Computed values

## SnGe$_{3}$Si$_{2}$N$_{8}$ (C2/m, No. 12), neutral germanium vacancy (6-fold site), pure-element reservoirs, 28-atom supercell
r2SCAN meta-GGA results
remark: doubtful
formation energy E$_{f}$: 6.50 eV

## AuCu2InS4 (I-42m), neutral Cu vacancy, 32-atom cell, from the pure elements
rev-vdW-DF2 results
remark: doubtful: it includes the strain energy of another functional's geometry
formation energy E$_{f}$: 1.49 eV

## Sc$_{2}$Hf$_{2}$N$_{3}$ (P$\bar{1}$, No. 2), neutral carbon interstitial, pure-element reservoirs, 28-atom supercell
HSE06 hybrid DFT results
remark: doubtful: it includes the strain energy of another functional's geometry
formation energy E$_{f}$: -2.04 eV

## MgNbGa$_{2}$ (P4/mmm, No. 123), neutral magnesium vacancy, pure-element reservoirs, 32-atom supercell
GGA-PBEsol results
formation energy E$_{f}$: 0.54 eV

## TaVFe$_{4}$ (F$\bar{4}$3m, No. 216), neutral tantalum vacancy, pure-element reservoirs, 24-atom supercell
GGA-PBEsol results
remark: doubtful
formation energy E$_{f}$: 3.75 eV

## Ca$_{3}$Au$_{8}$Sn$_{3}$ (P$\bar{1}$, No. 2), neutral antisite gold on the tin sublattice (8-fold site), pure-element reservoirs, 28-atom supercell
r2SCAN meta-GGA results
formation energy E$_{f}$: 0.19 eV

## Pt$_{3}$Au$_{2}$ (P$\bar{3}$m1, No. 164), neutral carbon interstitial, 35-atom cell, Au-rich growth conditions
SevenNet-0 (machine-learned potential) results
formation energy E$_{f}$: 1.42 eV

## Y$_{2}$Pt$_{2}$Pd$_{4}$B (I4/mmm, No. 139), neutral palladium vacancy, pure-element reservoirs, 36-atom supercell
r2SCAN meta-GGA results
formation energy E$_{f}$: 1.42 eV